Relaxed structures from a DFT study of the reaction O-As(OEt)2* + Sb(SiMe3)3 → O-As(OEt)(Sb(SiMe3)2)* + SiMe3(OEt) (ligand swap with a co-reactant; following O-H* + As(OEt)3 → O-As(OEt)2* + EtOH; the grafted As is bonded to one O of the surface) on α-cristobalite SiO2(101) with 4.9 single silanols per nm²

They can include metastable forms and reference structures, such as a clean host or a free molecule. Learned potentials proposed many of the starting structures, and made any amorphous part.

A slab (AsC13H52O66SbSi35), relaxed in r2SCAN+rVV10 with the first 40 atoms held:
168
Lattice="12.8567 0 0 -2.0524 12.6918 0 0 0 30" pbc="T T F"
H 7.08 2.814 6
H 3.353 5.987 6
H -0.375 9.16 6
H 8.755 12.333 6
H 1.73 0.184 6.474
H 10.859 3.357 6.474
H 7.132 6.53 6.474
H 3.405 9.703 6.474
O 5.86 1.102 7.332
O 2.133 4.275 7.332
O 11.262 7.448 7.332
O 7.535 10.621 7.332
Si 6.589 2.542 7.355
Si 2.862 5.715 7.355
Si -0.866 8.888 7.355
Si 8.264 12.061 7.355
Si 2.254 0.295 7.843
O 9.267 0.518 7.774
Si 11.383 3.467 7.843
O 5.539 3.691 7.774
Si 7.656 6.64 7.843
O 1.812 6.864 7.774
Si 3.929 9.813 7.843
O 10.941 10.037 7.774
O 0 2.816 7.898
O 9.129 5.989 7.898
O 5.402 9.162 7.898
O 1.675 12.335 7.898
Si 5.232 0.017 8.345
O 2.383 1.84 8.29
Si 1.505 3.19 8.345
O 11.512 5.013 8.29
Si 10.634 6.363 8.345
O 7.785 8.186 8.29
Si 6.907 9.536 8.345
O 4.058 11.358 8.29
O 7.806 2.577 8.414
O 4.078 5.75 8.414
O 0.351 8.923 8.414
O 9.481 12.096 8.414
Si 9.107 1.72 8.854
O 10.408 2.677 8.863
Si 5.378 4.893 8.855
O 6.681 5.847 8.863
Si 1.65 8.066 8.855
O 2.954 9.02 8.864
Si 10.776 11.238 8.851
O -0.773 12.187 8.866
O 5.227 0.636 9.839
O 1.541 3.84 9.812
O 10.662 6.997 9.826
O 6.944 10.171 9.824
O 10.53 10.678 10.345
O 8.935 1.152 10.358
O 5.19 4.334 10.361
O 1.456 7.511 10.362
O 0.13 2.114 11.207
Si 0.869 3.558 11.242
O 9.201 5.315 11.223
O 5.487 8.485 11.215
Si 4.598 0.383 11.307
Si 9.989 6.73 11.262
Si 6.271 9.905 11.26
O 1.768 11.65 11.286
O -0.19 4.737 11.556
O 8.97 7.933 11.604
O 5.252 11.107 11.597
O 3.582 1.584 11.681
Si 9.409 1.352 11.895
Si 5.659 4.529 11.9
Si 1.917 7.679 11.906
Si 11.043 10.842 11.87
O -0.346 10.195 12.007
O 10.891 0.764 12.146
O 7.132 3.921 12.144
O 3.403 7.098 12.132
O 9.506 2.915 12.294
O 5.772 6.091 12.305
O -1.672 12.396 12.3
O 5.788 0.393 12.402
Si 12.447 1.112 12.37
O 2.027 3.615 12.361
Si 8.679 4.296 12.378
O 11.144 6.729 12.396
Si 4.948 7.477 12.372
O 2.004 9.228 12.362
O 7.426 9.916 12.393
Si 1.169 10.611 12.38
Si -0.399 5.843 12.722
O 8.367 0.547 12.831
Si 3.331 2.749 12.785
O 4.618 3.732 12.843
O 0.876 6.835 12.818
Si 8.744 9.052 12.754
O 10.014 10.051 12.839
Si 5.055 12.223 12.758
O -0.162 1.847 13.81
O 8.903 5.01 13.83
O 5.173 8.22 13.811
O 1.242 11.339 13.813
H 0.76 1.869 14.117
O -0.727 5.067 14.118
O 2.918 2.149 14.225
H -0.428 4.15 14.187
H 9.805 4.954 14.178
H 6.072 8.173 14.165
O 8.411 8.32 14.171
H 4.975 10.532 14.211
O 4.84 11.487 14.191
H 8.709 7.408 14.271
H 3.475 1.452 14.656
H 6.588 1.702 14.809
H 2.245 6.269 14.849
H -0.511 12.542 14.829
H 3.493 5.02 14.895
O 4.379 0.303 15.417
C 3.078 5.876 15.436
H -0.309 7.114 15.432
H 5.373 2.765 15.527
H 3.844 6.652 15.484
As 1.89 11.24 15.468
H 10.693 10.824 15.566
C 6.083 1.964 15.74
H 11.042 8.014 15.671
H -0.27 8.87 15.681
H 10.081 12.472 15.787
C -0.648 12.318 15.889
C -0.764 7.942 15.976
C 10.829 11.751 16.125
C 5.39 0.764 16.339
H 1.555 3.249 16.318
O 0.343 11.354 16.306
H 6.828 2.349 16.438
H 0.301 4.496 16.41
H 1.56 0.547 16.461
H 4.056 12.649 16.517
C 1.159 4.067 16.93
Si 2.515 5.349 17.14
H 10.663 11.548 17.183
H 4.911 1.02 17.29
H 4.318 3.691 17.457
Si -0.633 7.677 17.828
H 0.813 3.654 17.878
H 11.514 5.272 17.858
C 3.968 4.555 18.031
H 10.136 6.373 17.992
H 4.803 5.252 18.127
C 11.169 6.201 18.314
Sb 1.869 7.492 18.426
H -0.715 10.073 18.442
H 10.523 9.356 18.463
C -1.285 9.187 18.726
H 3.705 4.206 19.031
H 11.155 6.06 19.397
H -1.225 9.072 19.809
H 1.666 3.947 20.201
H 0.001 4.527 20.204
C 0.966 4.614 20.706
Si 1.584 6.388 20.739
H 4.006 5.85 21
H -0.636 7.321 21.394
C 3.266 6.416 21.57
H 0.846 4.253 21.732
H 3.637 7.438 21.668
C 0.387 7.406 21.765
H 0.656 8.465 21.768
H 3.206 5.979 22.571
H 0.395 7.056 22.802

A slab (AsC13H52O66SbSi35), relaxed in r2SCAN+rVV10 with the first 40 atoms held:
168
Lattice="12.8567 0 0 -2.0524 12.6918 0 0 0 30" pbc="T T F"
H 7.08 2.814 6
H 3.353 5.987 6
H -0.375 9.16 6
H 8.755 12.333 6
H 1.73 0.184 6.474
H 10.859 3.357 6.474
H 7.132 6.53 6.474
H 3.405 9.703 6.474
O 5.86 1.102 7.332
O 2.133 4.275 7.332
O 11.262 7.448 7.332
O 7.535 10.621 7.332
Si 6.589 2.542 7.355
Si 2.862 5.715 7.355
Si -0.866 8.888 7.355
Si 8.264 12.061 7.355
Si 2.254 0.295 7.843
O 9.267 0.518 7.774
Si 11.383 3.467 7.843
O 5.539 3.691 7.774
Si 7.656 6.64 7.843
O 1.812 6.864 7.774
Si 3.929 9.813 7.843
O 10.941 10.037 7.774
O 0 2.816 7.898
O 9.129 5.989 7.898
O 5.402 9.162 7.898
O 1.675 12.335 7.898
Si 5.232 0.017 8.345
O 2.383 1.84 8.29
Si 1.505 3.19 8.345
O 11.512 5.013 8.29
Si 10.634 6.363 8.345
O 7.785 8.186 8.29
Si 6.907 9.536 8.345
O 4.058 11.358 8.29
O 7.806 2.577 8.414
O 4.078 5.75 8.414
O 0.351 8.923 8.414
O 9.481 12.096 8.414
Si 10.775 11.238 8.849
Si 9.108 1.719 8.854
O 10.407 2.679 8.863
Si 5.378 4.892 8.856
O 6.681 5.847 8.864
Si 1.651 8.067 8.853
O 2.954 9.02 8.864
O -0.774 12.188 8.866
O 5.238 0.644 9.835
O 1.515 3.842 9.816
O 10.657 7.006 9.822
O 6.948 10.169 9.824
O 10.531 10.664 10.338
O 8.949 1.148 10.358
O 5.192 4.331 10.363
O 1.458 7.51 10.359
O 0.118 2.136 11.246
O 9.206 5.327 11.23
O 5.493 8.494 11.234
Si 4.598 0.393 11.297
Si 0.866 3.574 11.262
Si 9.983 6.748 11.258
Si 6.275 9.915 11.26
O 1.757 11.666 11.258
O -0.179 4.759 11.608
O 8.956 7.945 11.598
O 5.255 11.121 11.579
O 3.589 1.599 11.664
Si 9.419 1.355 11.897
Si 5.664 4.524 11.902
Si 1.925 7.698 11.898
Si 11.05 10.837 11.86
O -0.338 10.19 11.999
O 7.141 3.924 12.145
O 3.405 7.102 12.129
O 10.894 0.763 12.172
O 9.517 2.921 12.282
O 5.771 6.088 12.303
O 2.03 9.252 12.333
O -1.664 12.392 12.27
O 5.78 0.39 12.401
Si 12.454 1.104 12.393
O 2.043 3.628 12.36
Si 8.687 4.3 12.379
O 11.143 6.77 12.385
Si 4.95 7.473 12.378
O 7.427 9.938 12.396
Si 1.176 10.625 12.357
Si -0.399 5.897 12.74
Si 5.057 12.23 12.746
O 8.362 0.562 12.827
Si 3.336 2.748 12.785
O 0.875 6.887 12.825
Si 8.741 9.065 12.75
O 10.022 10.05 12.836
O 4.629 3.726 12.853
O 8.914 5.002 13.836
O 5.161 8.192 13.833
O 1.256 11.354 13.789
O -0.132 1.781 13.852
H 0.801 1.826 14.123
O 2.904 2.127 14.209
H 9.821 4.966 14.171
O -0.767 5.2 14.167
H 6.064 8.15 14.18
O 8.395 8.338 14.167
H 4.99 10.52 14.178
O 4.857 11.476 14.173
H 8.731 7.444 14.297
H -0.388 4.338 14.37
H 3.469 1.463 14.672
H 3.461 5.09 14.733
H 6.498 1.829 14.761
H -0.538 12.429 14.931
H 2.894 6.748 14.966
H 1.779 5.398 15.178
C 2.808 5.723 15.338
O 4.418 0.282 15.416
As 1.969 11.215 15.415
H 5.315 2.766 15.691
H 10.763 10.674 15.723
C 6.074 1.984 15.755
C -0.583 12.181 15.994
H 10.14 12.281 16.126
C 5.477 0.71 16.302
O 0.457 11.235 16.314
C 10.938 11.563 16.33
H 6.868 2.335 16.419
H -0.298 3.055 16.371
H 4.183 12.616 16.359
H 1.652 0.405 16.568
H 5.727 5.392 16.742
H -0.255 4.775 16.8
H 5.27 7.097 16.825
Si 3.286 5.673 17.144
C -0.494 3.776 17.17
H 5.053 0.879 17.297
C 5.106 6.114 17.278
H 11.291 3.747 17.387
H 10.894 11.279 17.382
H 2.499 7.95 17.65
H 1.192 6.792 17.887
Sb 2.975 3.247 17.973
C 2.259 6.958 18.048
H 5.457 6.16 18.311
H 0.177 0.886 18.466
Si 0.508 3.341 18.697
H 2.442 6.971 19.123
C 0.029 1.618 19.262
H 6.346 3.927 19.327
H 11.83 1.593 19.549
H 6.085 2.212 19.644
H 0.389 5.57 19.832
C 5.91 3.217 20.034
H 0.618 1.295 20.123
C 0.11 4.546 20.08
Si 4.075 3.533 20.281
H 11.891 4.528 20.282
H 4.301 6.013 20.474
H 3.443 1.231 21.002
H 6.45 3.31 20.981
H 0.623 4.271 21.004
C 3.861 5.219 21.079
H 2.81 5.462 21.238
C 3.384 2.228 21.441
H 2.338 2.424 21.687
H 4.36 5.229 22.054
H 3.949 2.217 22.378

A slab (AsC13H52O66SbSi35), relaxed in r2SCAN+rVV10 with the first 40 atoms held:
168
Lattice="12.8567 0 0 -2.0524 12.6918 0 0 0 30" pbc="T T F"
H 7.08 2.814 6
H 3.353 5.987 6
H -0.375 9.16 6
H 8.755 12.333 6
H 1.73 0.184 6.474
H 10.859 3.357 6.474
H 7.132 6.53 6.474
H 3.405 9.703 6.474
O 5.86 1.102 7.332
O 2.133 4.275 7.332
O 11.262 7.448 7.332
O 7.535 10.621 7.332
Si 6.589 2.542 7.355
Si 2.862 5.715 7.355
Si -0.866 8.888 7.355
Si 8.264 12.061 7.355
Si 2.254 0.294 7.843
O 9.266 0.518 7.774
Si 11.383 3.467 7.843
O 5.539 3.691 7.774
Si 7.656 6.64 7.843
O 1.812 6.864 7.774
Si 3.929 9.813 7.843
O 10.942 10.037 7.774
O 0 2.816 7.898
O 9.129 5.989 7.898
O 5.402 9.162 7.898
O 1.675 12.335 7.898
Si 5.232 0.017 8.345
O 2.383 1.84 8.29
Si 1.505 3.19 8.345
O 11.512 5.013 8.29
Si 10.634 6.363 8.345
O 7.785 8.186 8.29
Si 6.907 9.536 8.345
O 4.058 11.358 8.29
O 7.806 2.577 8.414
O 4.078 5.75 8.414
O 0.351 8.923 8.414
O 9.48 12.096 8.414
Si 10.775 11.239 8.845
Si 9.108 1.719 8.855
O 10.408 2.677 8.864
Si 5.377 4.893 8.861
O 6.682 5.844 8.864
Si 1.646 8.065 8.85
O 2.954 9.014 8.867
O -0.773 12.188 8.866
O 5.264 0.64 9.837
O 1.532 3.843 9.814
O 10.657 6.998 9.828
O 6.964 10.161 9.829
O 1.404 7.502 10.346
O 10.529 10.664 10.33
O 8.946 1.144 10.358
O 5.184 4.352 10.376
O 0.137 2.116 11.218
O 9.236 5.301 11.237
O 5.542 8.45 11.211
O 1.803 11.626 11.227
Si 4.633 0.358 11.296
Si 0.886 3.553 11.254
Si 10.009 6.725 11.276
Si 6.32 9.874 11.275
O -0.163 4.726 11.614
O 8.983 7.913 11.646
O 5.289 11.069 11.61
O 3.614 1.555 11.666
Si 11.072 10.837 11.84
Si 9.426 1.337 11.895
Si 5.655 4.523 11.92
Si 1.918 7.655 11.87
O -0.316 10.178 11.95
O 3.396 7.03 12.004
O 10.91 0.752 12.147
O 7.138 3.931 12.138
O 9.508 2.899 12.296
Si 4.913 7.471 12.339
O 2.04 9.205 12.323
Si 1.2 10.586 12.313
O -1.629 12.392 12.254
O 5.801 0.341 12.414
Si 12.469 1.093 12.369
O 2.063 3.593 12.354
Si 8.689 4.285 12.382
O 5.736 6.077 12.374
O 11.179 6.731 12.394
O 7.47 9.884 12.409
O 8.386 0.528 12.83
Si 3.35 2.706 12.779
Si -0.372 5.854 12.757
O 0.91 6.84 12.84
Si 8.805 9.048 12.794
O 10.058 10.071 12.833
Si 5.086 12.188 12.764
O 4.637 3.691 12.867
O 5.057 8.331 13.709
O 1.273 11.329 13.745
O -0.122 1.779 13.826
O 8.887 4.985 13.841
H 0.81 1.8 14.104
O 2.9 2.065 14.192
H 9.797 5.047 14.161
O -0.698 5.134 14.183
H 5.065 10.497 14.196
O 4.888 11.449 14.2
H -0.404 4.221 14.283
H 8.388 7.463 14.301
O 8.689 8.378 14.264
H 4.618 8.066 14.542
H 3.411 1.337 14.621
H 6.023 5.685 14.888
H -0.73 11.962 14.915
As 1.957 11.09 15.361
O 4.187 0.19 15.532
H 5.788 2.273 15.496
H 3.092 4.778 15.503
H 6.832 0.849 15.639
H 10.86 9.93 15.614
H 6.766 4.43 15.876
C 6.318 5.426 15.906
C -0.734 11.642 15.96
H 9.997 11.397 16.082
C 6.122 1.483 16.172
H 7.101 6.126 16.209
O 0.438 10.845 16.231
C 10.9 10.808 16.259
H 3.753 3.392 16.355
C 3.449 4.434 16.477
H 0.298 8.15 16.608
H -0.694 12.536 16.591
C 4.944 0.671 16.656
H 0.642 6.426 16.784
H 7.561 8.881 16.835
H 6.637 1.947 17.017
Sb 4.006 7.913 16.969
Si 4.866 5.495 17.085
H 2.602 4.458 17.167
H 4.268 1.27 17.275
C 0.472 7.353 17.335
H 10.902 10.478 17.3
H 5.454 11.248 17.316
H 3.229 12.517 17.267
H -0.444 7.233 17.921
C 7.433 8.668 17.898
H 7.678 7.616 18.062
H 8.165 9.267 18.449
C 5.412 10.921 18.358
Si 1.906 7.788 18.453
Si 5.708 9.075 18.504
H 1.46 10.231 18.473
H 5.714 3.86 18.726
C 5.434 4.918 18.778
H 4.433 11.19 18.762
H 6.169 11.478 18.919
H 6.314 5.473 19.109
C 1.621 9.467 19.236
H 2.199 5.499 19.411
H 4.66 5.024 19.538
C 2.077 6.506 19.813
H 0.723 9.433 19.86
H 2.455 9.772 19.871
C 5.541 8.567 20.303
H 1.174 6.509 20.432
H 5.675 7.492 20.432
H 2.929 6.717 20.462
H 4.563 8.833 20.708
H 6.301 9.075 20.905

A slab (AsC4H25O66Si32), relaxed in r2SCAN+rVV10 with the first 40 atoms held:
128
Lattice="12.8567 0 0 -2.0524 12.6918 0 0 0 30" pbc="T T F"
H 7.08 2.814 6
H 3.353 5.987 6
H -0.375 9.16 6
H 8.755 12.333 6
H 1.73 0.184 6.474
H 10.859 3.357 6.474
H 7.132 6.53 6.474
H 3.405 9.703 6.474
O 5.86 1.102 7.332
O 2.133 4.275 7.332
O 11.262 7.448 7.332
O 7.535 10.621 7.332
Si 6.589 2.542 7.355
Si 2.862 5.715 7.355
Si -0.866 8.888 7.355
Si 8.264 12.061 7.355
Si 2.254 0.294 7.843
O 9.266 0.518 7.774
Si 11.383 3.467 7.843
O 5.539 3.691 7.774
Si 7.656 6.64 7.843
O 1.812 6.864 7.774
Si 3.929 9.813 7.843
O 10.942 10.037 7.774
O 0 2.816 7.898
O 9.129 5.989 7.898
O 5.402 9.162 7.898
O 1.675 12.335 7.898
Si 5.232 0.017 8.345
O 2.383 1.84 8.29
Si 1.505 3.19 8.345
O 11.512 5.013 8.29
Si 10.634 6.363 8.345
O 7.785 8.186 8.29
Si 6.907 9.536 8.345
O 4.058 11.358 8.29
O 7.806 2.577 8.414
O 4.078 5.75 8.414
O 0.351 8.923 8.414
O 9.48 12.096 8.414
Si 10.777 11.239 8.846
Si 9.109 1.72 8.855
O 10.408 2.677 8.863
Si 5.377 4.893 8.857
O 6.68 5.847 8.865
Si 1.646 8.065 8.851
O 2.955 9.014 8.866
O -0.773 12.189 8.865
O 5.248 0.641 9.837
O 1.535 3.844 9.814
O 10.664 7.005 9.822
O 6.953 10.14 9.839
O 1.408 7.502 10.346
O 10.538 10.666 10.333
O 8.948 1.153 10.361
O 5.188 4.34 10.367
O 0.148 2.111 11.215
O 9.23 5.312 11.221
Si 4.631 0.365 11.304
Si 0.888 3.552 11.254
Si 10.008 6.733 11.265
O 5.496 8.494 11.286
Si 6.319 9.893 11.297
O 1.826 11.62 11.26
O -0.168 4.72 11.608
O 8.981 7.922 11.626
O 5.314 11.111 11.623
O 3.6 1.549 11.686
Si 11.083 10.835 11.845
Si 9.44 1.356 11.894
Si 5.666 4.509 11.906
Si 1.919 7.647 11.872
O 3.397 7.014 12.003
O -0.305 10.181 11.955
O 10.918 0.756 12.141
O 7.15 3.916 12.121
O 9.534 2.919 12.29
O 2.045 9.194 12.335
Si 1.21 10.58 12.341
O -1.625 12.389 12.263
O 5.817 0.382 12.404
Si 12.477 1.092 12.369
O 2.061 3.594 12.358
Si 8.695 4.294 12.369
O 5.757 6.065 12.353
O 11.175 6.737 12.384
Si 4.912 7.439 12.36
O 7.474 9.891 12.427
Si -0.381 5.851 12.748
O 8.397 0.567 12.843
Si 3.351 2.714 12.79
O 0.908 6.826 12.834
Si 8.808 9.042 12.789
O 10.063 10.062 12.827
Si 5.095 12.232 12.769
O 4.644 3.692 12.854
O -0.124 1.786 13.824
O 8.888 5.009 13.825
O 5.035 8.194 13.805
O 1.27 11.307 13.779
H 0.802 1.809 14.115
O 2.924 2.106 14.224
H 9.792 5.007 14.17
O -0.737 5.135 14.168
O 8.662 8.341 14.239
O 4.87 11.51 14.209
H -0.399 4.243 14.306
H 8.605 7.379 14.254
H 5.133 10.584 14.266
H 5.08 7.647 14.592
H 3.467 1.401 14.651
H 6.516 1.721 14.891
H -0.536 12.336 14.947
O 4.364 0.231 15.439
As 1.973 11.147 15.402
H 10.881 10.377 15.484
H 5.291 2.721 15.68
C 6.02 1.926 15.84
H 10.084 11.893 15.928
C -0.634 11.986 15.977
C 10.926 11.235 16.156
O 0.462 11.105 16.3
C 5.356 0.682 16.382
H 6.768 2.285 16.548
H 4.045 12.582 16.531
H 1.474 0.161 16.642
H 10.823 10.879 17.181
H 4.866 0.885 17.34

A slab (AsC8H38O65SbSi34), relaxed in r2SCAN+rVV10 with the first 40 atoms held:
147
Lattice="12.8567 0 0 -2.0524 12.6918 0 0 0 30" pbc="T T F"
H 7.08 2.814 6
H 3.353 5.987 6
H -0.375 9.16 6
H 8.755 12.333 6
H 1.73 0.184 6.474
H 10.859 3.357 6.474
H 7.132 6.53 6.474
H 3.405 9.703 6.474
O 5.86 1.102 7.332
O 2.133 4.275 7.332
O 11.262 7.448 7.332
O 7.535 10.621 7.332
Si 6.589 2.542 7.355
Si 2.862 5.715 7.355
Si -0.866 8.888 7.355
Si 8.264 12.061 7.355
Si 2.254 0.295 7.843
O 9.267 0.518 7.774
Si 11.383 3.467 7.843
O 5.539 3.691 7.774
Si 7.656 6.64 7.843
O 1.812 6.864 7.774
Si 3.929 9.813 7.843
O 10.941 10.037 7.774
O 0 2.816 7.898
O 9.129 5.989 7.898
O 5.402 9.162 7.898
O 1.675 12.335 7.898
Si 5.232 0.017 8.345
O 2.383 1.84 8.29
Si 1.505 3.19 8.345
O 11.512 5.013 8.29
Si 10.634 6.363 8.345
O 7.785 8.186 8.29
Si 6.907 9.536 8.345
O 4.058 11.358 8.29
O 7.806 2.577 8.414
O 4.078 5.75 8.414
O 0.351 8.923 8.414
O 9.481 12.096 8.414
Si 9.111 1.724 8.846
Si 10.774 11.237 8.848
O 10.409 2.682 8.861
Si 5.377 4.891 8.856
O 6.679 5.847 8.863
Si 1.65 8.066 8.856
O 2.953 9.021 8.864
O -0.772 12.184 8.867
O 1.537 3.854 9.809
O 10.679 7.017 9.815
O 6.927 10.169 9.825
O 5.225 0.581 9.864
O 10.508 10.666 10.334
O 8.959 1.165 10.351
O 5.191 4.313 10.355
O 1.46 7.512 10.364
O 0.185 2.11 11.212
O 9.174 5.357 11.177
Si 9.988 6.754 11.24
Si 0.895 3.566 11.254
O 5.442 8.547 11.267
Si 6.258 9.947 11.272
Si 4.625 0.383 11.353
O 1.752 11.678 11.442
O -0.183 4.72 11.6
O 8.971 7.959 11.572
O 5.29 11.192 11.602
O 3.639 1.621 11.68
Si 9.465 1.418 11.869
Si 5.672 4.536 11.888
Si 1.918 7.673 11.91
Si 11.03 10.829 11.853
O -0.368 10.155 11.968
O 10.93 0.801 12.129
O 7.147 3.924 12.13
O 3.397 7.077 12.141
O 9.572 2.988 12.234
O 5.793 6.11 12.234
Si 8.689 4.332 12.34
O -1.652 12.38 12.269
Si 12.491 1.108 12.369
O 2.064 3.637 12.361
O 11.134 6.726 12.38
Si 4.94 7.475 12.382
O 1.998 9.221 12.375
O 7.425 9.937 12.389
Si 1.115 10.575 12.441
O 5.812 0.393 12.453
Si -0.408 5.853 12.737
Si 8.731 9.058 12.735
O 8.406 0.677 12.823
Si 3.361 2.768 12.794
O 0.868 6.842 12.821
O 10.002 10.055 12.837
Si 5.145 12.305 12.777
O 4.638 3.768 12.867
O -0.108 1.815 13.815
O 8.909 5.058 13.79
O 5.129 8.118 13.864
O 1.022 11.136 13.965
H 0.81 1.803 14.131
H 9.812 5.016 14.135
O 8.397 8.296 14.138
O 2.933 2.124 14.213
O -0.75 5.133 14.16
H 8.598 7.351 14.174
H 6.037 8.266 14.157
O 5.188 11.62 14.241
H -0.419 4.235 14.281
H -0.539 8.777 14.428
H 4.594 10.875 14.401
H 3.464 1.394 14.609
H 6.409 1.92 14.849
H 10.698 8.28 14.915
H -1.33 11.837 14.9
O 4.429 0.2 15.336
H 1.479 7.434 15.298
C -1.162 8.526 15.287
As 2.263 11.078 15.261
H 9.88 11.32 15.279
H 3.132 8.059 15.389
H 5.125 2.758 15.734
C 10.872 11.496 15.702
C 5.924 2.021 15.821
H -0.753 7.633 15.762
C 2.366 7.496 15.928
H 2.753 6.478 16.052
C 5.388 0.69 16.295
H 10.79 12.3 16.437
H 4.158 12.662 16.389
H 6.66 2.395 16.534
Si -1.312 9.944 16.494
H 4.894 0.778 17.268
H 9.453 9.161 17.521
Sb 0.962 10.602 17.533
Si 2.009 8.222 17.615
C 10.441 9.42 17.915
H -0.09 6.931 18.006
H 4.319 9.04 18.04
H 10.831 8.545 18.439
C 0.836 7.104 18.558
C 3.621 8.378 18.558
H 10.314 10.222 18.643
H 1.31 6.132 18.723
H 4.1 7.4 18.652
H 0.575 7.519 19.534
H 3.465 8.778 19.562

A slab (AsC8H38O65SbSi34), relaxed in r2SCAN+rVV10 with the first 40 atoms held:
147
Lattice="12.8567 0 0 -2.0524 12.6918 0 0 0 30" pbc="T T F"
H 7.08 2.814 6
H 3.353 5.987 6
H -0.375 9.16 6
H 8.755 12.333 6
H 1.73 0.184 6.474
H 10.859 3.357 6.474
H 7.132 6.53 6.474
H 3.405 9.703 6.474
O 5.86 1.102 7.332
O 2.133 4.275 7.332
O 11.262 7.448 7.332
O 7.535 10.621 7.332
Si 6.589 2.542 7.355
Si 2.862 5.715 7.355
Si -0.866 8.888 7.355
Si 8.264 12.061 7.355
Si 2.254 0.295 7.843
O 9.267 0.518 7.774
Si 11.383 3.467 7.843
O 5.539 3.691 7.774
Si 7.656 6.64 7.843
O 1.812 6.864 7.774
Si 3.929 9.813 7.843
O 10.941 10.037 7.774
O 0 2.816 7.898
O 9.129 5.989 7.898
O 5.402 9.162 7.898
O 1.675 12.335 7.898
Si 5.232 0.017 8.345
O 2.383 1.84 8.29
Si 1.505 3.19 8.345
O 11.512 5.013 8.29
Si 10.634 6.363 8.345
O 7.785 8.186 8.29
Si 6.907 9.536 8.345
O 4.058 11.358 8.29
O 7.806 2.577 8.414
O 4.078 5.75 8.414
O 0.351 8.923 8.414
O 9.481 12.096 8.414
Si 9.111 1.724 8.847
Si 10.774 11.237 8.848
O 10.409 2.682 8.861
Si 5.377 4.891 8.856
O 6.679 5.847 8.863
Si 1.65 8.066 8.856
O 2.953 9.021 8.864
O -0.772 12.184 8.867
O 1.537 3.854 9.81
O 10.679 7.017 9.815
O 6.928 10.169 9.825
O 5.226 0.582 9.864
O 10.507 10.666 10.334
O 8.96 1.165 10.351
O 5.191 4.314 10.356
O 1.46 7.512 10.364
O 0.184 2.109 11.212
O 9.173 5.357 11.176
Si 9.987 6.754 11.24
Si 0.894 3.565 11.254
O 5.442 8.545 11.264
Si 6.259 9.946 11.271
Si 4.624 0.383 11.353
O 1.751 11.678 11.439
O -0.183 4.72 11.599
O 8.971 7.959 11.572
O 5.29 11.19 11.601
O 3.64 1.62 11.68
Si 9.464 1.418 11.87
Si 5.671 4.537 11.889
Si 1.917 7.674 11.91
Si 11.029 10.828 11.853
O -0.368 10.154 11.966
O 10.929 0.801 12.131
O 7.147 3.924 12.131
O 3.397 7.079 12.142
O 9.572 2.988 12.234
O 5.792 6.11 12.237
Si 8.688 4.332 12.34
O -1.653 12.379 12.269
Si 12.491 1.107 12.37
O 2.063 3.636 12.361
O 11.133 6.724 12.38
Si 4.94 7.476 12.382
O 1.998 9.223 12.374
O 7.425 9.935 12.389
Si 1.114 10.576 12.44
O 5.812 0.391 12.453
Si -0.408 5.853 12.736
Si 8.731 9.057 12.735
O 8.404 0.678 12.822
Si 3.361 2.768 12.794
O 0.867 6.842 12.819
O 10.002 10.053 12.837
Si 5.146 12.304 12.775
O 4.638 3.768 12.867
O -0.107 1.814 13.815
O 8.909 5.059 13.789
O 5.13 8.125 13.861
O 1.021 11.139 13.963
H 0.812 1.802 14.131
H 9.812 5.016 14.135
O 8.397 8.294 14.138
O 2.933 2.123 14.213
O -0.748 5.133 14.16
H 8.601 7.35 14.175
H 6.039 8.258 14.16
O 5.19 11.616 14.239
H -0.417 4.235 14.28
H -0.52 8.749 14.449
H 4.628 10.845 14.383
H 3.465 1.393 14.609
H 6.41 1.924 14.841
H 10.702 8.279 14.92
H -1.329 11.819 14.902
O 4.434 0.202 15.33
H 1.446 7.366 15.332
H 3.074 8.058 15.318
C -1.158 8.511 15.301
As 2.269 11.08 15.253
H 9.883 11.303 15.296
H 5.129 2.761 15.73
C 10.878 11.482 15.711
C 5.928 2.023 15.815
H -0.768 7.615 15.786
C 2.362 7.48 15.911
H 2.796 6.483 16.04
C 5.394 0.692 16.288
H 10.802 12.29 16.441
H 4.164 12.665 16.38
H 6.665 2.397 16.527
Si -1.3 9.933 16.504
H 4.901 0.778 17.262
H 9.473 9.144 17.547
Sb 0.979 10.597 17.529
Si 2.064 8.234 17.597
H 4.373 9.105 17.899
C 10.463 9.41 17.933
H 0.005 6.921 18.092
C 3.714 8.439 18.462
H 10.862 8.539 18.456
C 0.948 7.116 18.607
H 4.219 7.473 18.551
H 10.336 10.213 18.66
H 1.441 6.153 18.77
H 3.597 8.856 19.464
H 0.717 7.545 19.584
